Calculations on a two-dimensional crystal of ZnCaAsCl [R-3m, rhombohedral] (2-layer slab) with HSE06+D3 yield a calculated smallest direct gap of 1.803 eV and a hole mass (harmonic mean over directions) of 0.226 m_e.

Calculations on Mo2ZrHf3Ge4 [Amm2, orthorhombic] with r²SCAN yield a mean distance from Zr to its 6 nearest neighbours of 2.774 Å.

With PBEsol+D3(BJ), we obtain for GaBiO3 [Pnma, orthorhombic] an electron effective mass of 0.63 m_e.

With PBEsol, we obtain for Ba3O [Cmme, orthorhombic] a formation energy of -1.21 eV/atom.

Calculations on a (110)-oriented surface of PdMo2V3 [P4/mmm, tetragonal] (8.7-Å-thick slab) with r²SCAN yield a surface energy of 2.49 J/m2.

With HISS, we obtain for the (0001) surface of TiAl [R-3m] (9.1 Å film) a density of states within about 0.2 eV of the Fermi level of 0.253 states/eV per atom.

With PBEsol, we obtain for CuAg9 [P4/mmm, tetragonal] a calculated band gap of 0.00 eV.

With BEEF-vdW, we obtain for Al7Ni4CoPt2 [Pm, monoclinic] a magnetic moment of 0.04 μB/atom.

Calculations on Ca2Mg3Y [P4/mmm] with PET-OMat-S (machine-learned potential) yield a lowest optical phonon at the zone centre (negative if imaginary) of 85.41 cm⁻¹.

Calculations on AlRh5Mg2B2 [P4/mbm, tetragonal] with HSE06 yield a density of states within about 0.4 eV of the Fermi level of 0.220 states/eV per atom.

With r²SCAN, we obtain for a Sb substitutional on Mo (Sb_Mo) (site 1 of 3) in Mo3WSSe7 [Pm, monoclinic] (1-in-12 replacement) a net spin moment of the cell of 0.911 μB and a largest spin moment on one atom of 0.246 μB.

Calculations on a (010)-oriented surface of ZrGe [Cmcm, orthorhombic] (5.0-Å-thick slab) with r2SCAN+SOC (remark: doubtful: it includes the strain energy of another functional's geometry) yield a surface energy of 1.34 J/m2.